Computed values

a free-standing (001) film of 6 cation layers cut from tetragonal (P42/nmc) HfO2, indexed on a 3.6 × 3.6 × 5.2 Å cell, with 2 × (O replaced by NH) on each face per 25 Å² cell by one-shot HSE06 on r2SCAN+rVV10 orbitals and geometries (remark: not checked against measurements) → relative energy of the parent bulk polymorph, referenced to bulk monoclinic P21/c 155.5 meV per cation
slab model of the tetragonal ZrO2 (110) surface (P42/nmc, free-standing, 6 cation layers), hkl in the 3.6 × 3.6 × 5.2 Å cell setting, 1 NH3/26 Å² adsorbed on each face by r2SCAN+rVV10 (remark: not checked against measurements) → relative energy of the parent bulk polymorph, referenced to bulk monoclinic P21/c 60.9 meV per cation
a free-standing (101) film of 6 cation layers cut from polar orthorhombic (Pca21) Hf0.5Zr0.5O2, polar axis c, Hf and Zr in alternate planes, bare by r2SCAN+rVV10 (remark: not checked against measurements) → relative energy of the parent bulk polymorph, referenced to bulk monoclinic P21/c 38.7 meV per cation, vacuum level difference between the polar faces (positive minus negative) -0.90 eV